metallic rhodium (R-3m) (at p = 4.5 GPa) was studied in TASK, where its density of states within about 0.2 eV of the Fermi level equals 1.415 states/eV per atom and its mean Fermi velocity equals 4.337 10⁵ m/s.
Within r²SCAN, GdRu2GeSi (I4mm) is found to have a density of states within about 0.2 eV of the Fermi level of 0.473 states/eV per atom, a spin polarisation near the Fermi level of -6.58 % and a largest spin moment on one atom of 6.829 μB.
AgSnGe2Te4 (P2/m) (-0.75% uniaxial strain along [010]) was studied in LDA, where its density of states within about 0.2 eV of the Fermi level equals 0.446 states/eV per atom.
Within TM, Heusler TiRu2Si (ε_[110] = +1%, uniaxial) is found to have a density of states within about 0.2 eV of the Fermi level of 0.021 states/eV per atom, an energy relative to the unstrained cell of 1.382 meV/atom and a uniaxial stress, positive in tension of 3.625 GPa.
Within PBEsol, Cu1 Sn1 Zr6 (Pm-3) (ε_[111] = +1%, uniaxial) is found to have a density of states within about 0.2 eV of the Fermi level of 0.687 states/eV per atom, an energy relative to the unstrained cell of 0.661 meV/atom and a uniaxial stress, positive in tension of 1.203 GPa.
Ge1 Pt1 Ti1 (P4/nmm) was studied in LDA, where its density of states within about 0.2 eV of the Fermi level equals 0.303 states/eV per atom.
Ge3S4Te2 (P3m1) (+1% biaxial strain in the (0001) plane, other dimensions held) was studied in r2SCAN+rVV10, where its density of states within about 0.2 eV of the Fermi level equals 0.498 states/eV per atom.
SrAg2Sn3 (P6/mmm) (on the lattice of SrAg2Al3) was studied in r²SCAN, where its density of states within about 0.2 eV of the Fermi level equals 0.303 states/eV per atom.
Within HSE06, Al6 Nb1 (C2/m) (ε_[001] = +1.6%, uniaxial) is found to have a density of states within about 0.2 eV of the Fermi level of 0.306 states/eV per atom, an energy relative to the unstrained cell of 2.245 meV/atom and a uniaxial stress, positive in tension of 2.915 GPa.
Within rev-vdW-DF2, Ge2 Pb1 Se2 Te2 (C2/m) is found to have a density of states within about 0.2 eV of the Fermi level of 0.442 states/eV per atom.
Within PBEsol, Mn2 S4 V1 (C2/m) is found to have a density of states within about 0.2 eV of the Fermi level of 0.757 states/eV per atom, a spin polarisation near the Fermi level of -35.24 % and a largest spin moment on one atom of 2.035 μB.
S6 Sn1 Ti1 V1 (R3) was studied in PBEsol, where its density of states within about 0.2 eV of the Fermi level equals 0.303 states/eV per atom.
body-centered cubic elemental tin was studied in r²SCAN, where its density of states within about 0.2 eV of the Fermi level equals 0.554 states/eV per atom and its mean Fermi velocity equals 15.45 10⁵ m/s.
Within SCAN, Ca1 O3 Tl1 (Pm-3m) is found to have a density of states within about 0.2 eV of the Fermi level of 0.175 states/eV per atom.
Cr1 Ru4 V5 (P4/mmm) was studied in optPBE-vdW, where its density of states within about 0.2 eV of the Fermi level equals 1.290 states/eV per atom.
Ir3 Si2 (P-3m1) (under biaxial strain of -1% in the (0001) plane) was studied in vdW-DF3-opt1, where its density of states within about 0.2 eV of the Fermi level equals 0.210 states/eV per atom, its energy relative to the unstrained cell equals 2.927 meV/atom and its mean in-plane stress, positive in tension equals -3.217 GPa.